{"compound": "NiAl", "space_group": "Pm3̄m, cubic", "system": "freestanding 0.61-nm-thick (110)-oriented thin film, 3 layers of atoms, upper face decorated with ordered oxygen adatoms at an areal density of 8.6 nm⁻²", "method": "PBEsol on rescaled r²SCAN geometries", "N(E_F) per atom of the conductor [states/(eV atom)]": 0.464}
{"compound": "HfN", "space_group": "Fm3̄m, cubic", "system": "randomly distributed substitutional B on N sites, c = 12.0/100 per lattice site, or 24% relative to N sites only", "method": "r²SCAN on PBEsol geometries", "DOS at E_F [states/(eV atom)]": 0.23}
{"compound": "Rh", "space_group": "Fm3̄m, cubic", "system": "randomly distributed substitutional Si on Rh sites, N_defects/N_sites = 2.9/100", "method": "r²SCAN on PBEsol geometries", "DOS at E_F [states/(eV atom)]": 1.1}
{"compound": "RuAl", "space_group": "Pm3̄m, cubic", "system": "freestanding 1.04-nm-thick (100)-oriented thin film, thickness 7 atomic layers, two Al-terminated surfaces, plus an ordered top-side Cl adlayer, areal density 5.6 at./nm²", "method": "DFT-r2SCAN", "N(E_F) per atom of the conductor [states/(eV atom)]": 0.590}
{"compound": "NbSi₂", "space_group": "P6₂22, hexagonal", "system": "randomly located niobium vacancy defects (V_Nb), c = 12.2/100 per lattice site, or 37% relative to Nb sites only", "method": "r²SCAN on PBEsol geometries", "DOS at E_F [states/(eV atom)]": 0.33}
{"compound": "Mo", "space_group": "Im3̄m, cubic", "system": "freestanding 1.1-nm-thick (100)-oriented thin film, 7 layers of atoms, upper face decorated with ordered nitrogen adatoms at an areal density of 10.1 nm⁻²", "method": "RPBE on rescaled r²SCAN geometries", "N(E_F) per atom of the conductor [states/(eV atom)]": 0.912}
{"compound": "WSi2", "space_group": "I4/mmm", "system": "randomly placed B atoms on Si sites, 3.2 per 100 lattice sites, or 5% of the Si sites", "method": "LDA on PBEsol geometries", "DOS at E_F [states/(eV atom)]": 0.17}
{"compound": "CoSi₂", "space_group": "Fm3̄m, cubic", "system": "freestanding 0.71-nm-thick (100)-oriented thin film, thickness 5 atomic layers, two Si-terminated surfaces, plus an ordered top-side F adlayer, areal density 7.1 at./nm²", "method": "PBEsol on rescaled r²SCAN geometries", "N(E_F) per atom of the conductor [states/(eV atom)]": 0.432}